Simulation summary

InGaZnO4 in a low-density amorphous state at 5.53 g/cm³, O atom (bonded to 1 In, 1 Ga and 1 Zn at 1.83 to 2.14 Å), sample 1, generated by quenching, no defect introduced by r2SCAN with semicore states (remark: such values missed their lab check; a learned potential made the glass) -> ¹⁷O quadrupole coupling C_Q (eQV_zz/h) -3.87 MHz
the reactant complex of the gas-phase reaction WF6 + SiH(NH2)3 → WHF5 + SiF(NH2)3, singlet; second reactant: a molecular model of a hydride on nitride; surface modeled: silicon nitride by ωB97X-D3(BJ) -> distance between the Si and F atoms that become bonded in the reaction 2.78 Å, Mayer bond order (MBO) of the Si–F bond created during the reaction 0.04
β-ZrSi [Cmcm, #63], DFT-r2SCAN optimised structure, c0 < a0 < b0 by PBEsol -> G/A (ballistic) across (111) 0.315 ×10¹⁵ S/m²
AuAl2 [Fm-3m, #225], fluorine in an interstitial position (F_{i}), P_F2 = 1 bar, solid solution only, compounds not considered by RPBE on rescaled r2SCAN geometries (remark: not checked against measurements; beyond the dilute limit, so only a formal value) -> common logarithm of the equilibrium F-to-host atom ratio in solid solution at 100 °C 17.1, common logarithm of the equilibrium F-to-host atom ratio in solid solution at 400 °C 8.1, common logarithm of the equilibrium F-to-host atom ratio in solid solution at 800 °C 4.0
Si-doped 180° (010) domain wall (Si on the Hf site) in the polar orthorhombic Pca2_1 phase of Hf0.5Zr0.5O2, with the tetragonal pattern kept and the polar layers in register, cations ordered in planes that alternate along c, at +1% biaxial strain across the polar axis, charge 0, defect at (0, 0, 0) of the non-polar parent's cell, one defect per 53 Å² of wall by LDA on r2SCAN+rVV10 geometries (remark: not checked against measurements; the defect partly reverses its neighbours) -> absolute difference in defect energy between the two domains 0.000 eV
wurtzite-structure ZnO with 25% of its cation sites occupied by Ca, (0001) film, +1% epitaxial strain, one Zn36Ca12O48 SQS supercell, single-domain state by r2SCAN+rVV10 (remark: not checked against measurements) -> 33 component of the piezoelectric stress tensor e 1.88 C/m2, 31 component of the piezoelectric stress tensor e -0.59 C/m2, 15 component of the piezoelectric stress tensor e -0.39 C/m2, effective piezoelectric stress coefficient e31,f of a clamped film -2.00 C/m2
tetragonal (P42/nmc) ZrO2:Ca with Ca at a cation-site fraction of 3.12% and compensating V_O at an O-site fraction of 1.56%, εxx = εyy = -3% referred to the polar phase's (001) plane, this phase's own lowest-energy orientation, one SQS realization, Zr31CaO63 by r2SCAN (remark: the same calculation in r2SCAN+rVV10 missed its lab check) -> ΔE vs. polar Pca21 film -14.4 meV per formula unit
c-BN, lanthanum on the boron site (LaB), uncharged by HSE06 (partly with r2SCAN force constants) + T-matrix (remark: not checked against measurements; from a small supercell, whose images affect the defect strongly) -> frequency of resonant phonon scattering 4.5 THz
gas-phase reaction BH2(tBu) → BH2 + tBu by a collision-limit estimate on CCSD(T)//PBE0-D3(BJ) (remark: not checked against measurements) -> log10 of the upper limit to the high-pressure-limit rate constant (s⁻¹) at 200 °C -25.1, log10 of the upper limit to the high-pressure-limit rate constant (s⁻¹) at 300 °C -17.4, log10 of the upper limit to the high-pressure-limit rate constant (s⁻¹) at 400 °C -12.0
Mo substituting for Cu at the (101)[010] symmetric tilt grain boundary in θ-CuAl2, one solute atom per 0.92 nm² by r2SCAN (remark: not checked against measurements; a lower structure of the clean boundary exists) -> Rice-Wang embrittlement energy per solute atom, signed negative for embrittlers and positive for cohesion enhancers, solute at its lowest-energy site on either fracture surface 0.09 eV, change in work of separation per area, solute in the most favourable surface site on either side of the fracture 0.02 J m⁻², E(solute at its most stable site on either fracture surface) − E(solute substituted in bulk CuAl2) -0.17 eV
asymmetric (2 4 -3)/(-1 -5 3) interface between two C54 TiSi2 grains misoriented by 61°, with a the shortest axis and c the longest by r2SCAN (remark: not checked against measurements) -> EGB 1.41 J m⁻²
amorphous oxide with a metal composition of In:Ga:Zn = 1:2:1, O atom (bonded to 2 Ga and 1 Zn; 2.83 Å from the defect) at an O vacancy (charge +2; the missing O was bonded to 3 Ga; nearest metals Ga at 2.0 Å, Ga at 2.1 Å, Ga at 2.2 Å, Zn at 2.7 Å and Zn at 3.1 Å) by LAK on r2SCAN geometries (remark: such values missed their lab check; a learned potential made the glass) -> ¹⁷O quadrupole coupling C_Q (eQV_zz/h) 4.04 MHz
sellaite (MgF2), tungsten on the magnesium site (WMg) by r2SCAN with HSE06 band edges (remark: a charge may not be stable; a further charge may be stable) -> lower end of the stable charge-state range -2 e
PtSi [Pnma, #62], silicon atoms randomly occupying platinum lattice sites, 12.0 defects per 100 lattice sites, i.e. 24% of the Pt sublattice by PBEsol (remark: the perfect host distorts too; the lattice partly rebuilt itself on relaxing; a cell changed shape, which a film might not allow; not fully relaxed) -> ρ 9.81 g/cm^3, relative volume difference from the pristine crystal with the same number of sites (uncertain by 0.5 percentage points or more) 3.8 %
interstitial hydrogen close to the interface of nitridated SiO2 on the polar faces of 4H-SiC, 1.1 Å into the a-SiO2 film from interface 1 (Si-polar 4H-SiC(0001) in contact with nitrided SiO2), 1-fold C-coordinated at charge +2, 1-fold Si-coordinated at charge -1 by HISS (remark: one site in one model; the same calculation in HSE06 missed its lab check) -> +1/0 trap level above the valence band edge of 4H-SiC 2.10 eV, 0/-1 trap level above the valence band edge of 4H-SiC 2.65 eV
monoclinic HfO2 [P21/c, #14], tin–vacancy defect pair (SnHf–VO), charge -1, spin 1/2, on the O site with 3 Hf at a mean 2.08 Å, about C1 symmetry, nucleus: O with 3 Hf at 2.08 to 2.14 Å, 2.89 Å from the atom with the most spin by DD-PBE0 on HSE06 geometries -> isotropic part of the ¹⁷O hyperfine tensor -18.1 MHz, axial component of the ¹⁷O hyperfine tensor, (A∥ − A_iso)/2 -2.41 MHz, quadrupolar coupling constant χ of oxygen-17 2.00 MHz, Voronoi atomic spin population ρ 0.031 electrons